| Compound | Space group | Method | Remark | Formation energy [eV/atom] |
|---|---|---|---|---|
| SiGe | R3m, no. 160 | BLYP | doubtful: it includes the strain energy of another functional's geometry | 0.10 |
| MgCaS2 | P4/mmm, no. 123 | revTPSS | doubtful: it includes the strain energy of another functional's geometry | -1.84 |
| Zr3Se4Te2 | P3m1, no. 156 | PET-OMAD-S (machine-learned potential) | doubtful: it includes the strain energy of another functional's geometry | -1.17 |
| Al6PAs2Sb3 | Pm, no. 6 | DFT (PBE) | doubtful: it includes the strain energy of another functional's geometry | -0.30 |
| AuSbTe2 | P3m1, no. 156 | SevenNet-0 (machine-learned potential) | - | -0.08 |
| Lu2GaAlO6 | C2/m | LAK | doubtful: it includes the strain energy of another functional's geometry | -3.25 |
| Hg6SSe2Te3 | P3m1, no. 156 | DFT-LDA | doubtful: it includes the strain energy of another functional's geometry | -0.16 |
| ScInTl2F6 | Fm-3m, no. 225 | DFT (r2SCAN) | doubtful: it includes the strain energy of another functional's geometry | -2.81 |
| TaGaO4 | C2, no. 5 | TPSS | doubtful: it includes the strain energy of another functional's geometry | -2.30 |
| VTi2C2N | P-3m1 | DFT (PBEsol) | - | -1.17 |
| Bi4P2Te5Se | P3m1, no. 156 | PBE+D3(BJ) | - | -0.08 |
| Sn3Te2 | P21/m | DFT (r2SCAN) | doubtful: it includes the strain energy of another functional's geometry | -0.03 |
| SnSi4Ge5 | R3m, no. 160 | DFT (PBEsol) | - | 0.05 |
| MgGeSn2O6 | R3, no. 146 | DFT-LDA | doubtful: it includes the strain energy of another functional's geometry | -1.98 |
| TiHfCs4Cl12 | R-3m, no. 166 | RPBE | doubtful: it includes the strain energy of another functional's geometry | -1.87 |
| AlTi4CN4 | R3m, no. 160 | PW91 | - | -1.64 |
| Cu2AsF | P-4m2, no. 115 | DFT (PBEsol) | - | -0.39 |
| CrWO4 | Immm, no. 71 | DFT-LDA | doubtful: it includes the strain energy of another functional's geometry | -2.42 |
| ReTiCa2O6 | Fm-3m, no. 225 | DFT (r2SCAN) | doubtful: it includes the strain energy of another functional's geometry | -2.77 |
| VMnO4 | Cmmm, no. 65 | DFT-LDA | - | -2.40 |
| MoW2O9 | Cmmm, no. 65 | RPBE | doubtful: it includes the strain energy of another functional's geometry | -1.91 |
| Fe4Mn3YO12 | Immm, no. 71 | PBE+U | - | -2.08 |
| Ca2AlTaO6 | P4/mmm | DFT (PBEsol) | - | -3.09 |
| CuHP2O6 | R32 | MACE-MPA-0 (machine-learned potential) | - | -1.02 |